K_Ta substitutional defect in amorphous TaN, sample mean, one value per site
functional: PBEsol on r²SCAN geometries
remark: not checked against measurements; a learned potential made the glass; other atoms move most in some hops; some hops don't start from their lowest state; only 1 site gave a value; sites were chosen for an easy hop of the host's atom
E_m into a neighbouring V_Ta: -0.03 eV